CuAl2 in I4/mcm, Cd migration by the vacancy mechanism, on Al's site, paired with a vacancy of Al / r²SCAN / Bader charge of Cd (at the transition state): -0.26 e / magnetic moment of Cd (at the transition state): 0 μB / relaxation volume (at the transition state): 5.0 Å³ / shortest Cd-Cu distance (at the transition state): 2.64 Å / shortest Cd-Al distance (at the transition state): 2.79 Å